Formula & Space group & Theory & Calculated direct gap E$_{g}$^dir [eV] \\
\hline
calcium perrhenate (CaRe$_{2}$O$_{8}$) & P-3m1, #164 & DFT-HSE06 & 5.50 \\
Sb$_{2}$F$_{7}$ & P2$_{1}$/m, #11 & DFT-HSE06 & 5.40 \\